Computed values

Calculations on a neutral native yttrium interstitial (Y_i) in CaYSeS (space group R3m) (28-atom cell) with DFT (LDA) yield an electronic density of states near the Fermi level (within about 0.4 eV) of 0.352 states/eV per atom.
Calculations on a lutetium substitutional on scandium (Lu_Sc) (14-fold site) in Sc4PtPd2Zn (space group R-3m) (1 in 16) with GAM yield an electronic density of states near the Fermi level (within about 0.4 eV) of 0.846 states/eV per atom.
Calculations on a slab cut parallel to the (001) plane of Ba4PbAt4 (about 11 Å thick (on the ordered crystal's own axes), with Br for the outermost At) with TASK yield an electron affinity of 0.76 eV.
With DFT (r2SCAN), we obtain for a platinum substitutional on palladium (Pt_Pd) (site 2 of 5) in Pd12AuSn3 (space group P4/mmm) (1 in 24) an electronic density of states near the Fermi level (within about 0.4 eV) of 0.671 states/eV per atom.
With hybrid DFT (HSE06), we obtain for HfAu5 (space group C2/m) a calculated energy gap of 0.00 eV.
Calculations on SnPt2STe3Se2 (space group Cm) with HSE06+D3(BJ) yield a calculated energy gap of 0.00 eV.
Calculations on a nitrogen substitutional on oxygen (N_O) in Zr9Mo4O3 (space group P6_3/mmc) (1 in 6) with DFT (r2SCAN) yield an electronic density of states near the Fermi level (within about 0.4 eV) of 0.641 states/eV per atom.
Calculations on the (100) face of ZrNi2Si2 (space group I4/mmm) (5.6 Å film) with DFT (r2SCAN) yield a surface energy per unit area of 2.40 J/m2.